{"compound": "Cl, F and H on +3%-strained Si(111) at one-third monolayer each", "method": "LDA", "E_grafting [eV per site]": -0.523, "ionization potential [eV]": 5.63}
{"compound": "CN-functionalized carbon face of −3%-strained 3C-SiC(111)", "method": "LDA", "E_grafting [eV per site]": 0.756, "ionization potential [eV]": 11.5, "electron affinity (EA) [eV]": 10.4}